First-principles data

Compound  Symmetry  System  Theory  Remark  Surface energy per unit area [J m-2]
HfAg  P4/nmm  (001) surface, 6.5 Å film  r2SCAN+SOC  -  3.0
Sr₂PdO₄  Pbam, orthorhombic  (010) facet, 4.9 Å thick  HISS+SOC  doubtful: it includes the strain energy of another functional's geometry  1.6
Sc₆CN₂  C2/m, monoclinic  (100) facet, 13.7 Å thick  LDA  doubtful: it includes the strain energy of another functional's geometry  1.4
chalcopyrite CdSiP₂  -  (110) facet, 10.0 Å thick  r2SCAN+D4  doubtful: it includes the strain energy of another functional's geometry  0.9
Mg₄Cu₂Zn  R3̄m, rhombohedral  (0001) facet, 14.1 Å thick  PET-OMAD-S (machine-learned potential)  -  0.8
MgPd₅Ag₄  P4/mmm, tetragonal  (110) facet, 6.7 Å thick  HSE06  doubtful: it includes the strain energy of another functional's geometry  1.1
Ti₆Sn₂O  P3̄m1, trigonal  (0001) facet, 14.2 Å thick  SOGGA  doubtful: it includes the strain energy of another functional's geometry  2.1
TlCuF₃  I4/mcm, tetragonal  (100) facet, 5.9 Å thick  HSE12s  doubtful: it includes the strain energy of another functional's geometry  0.2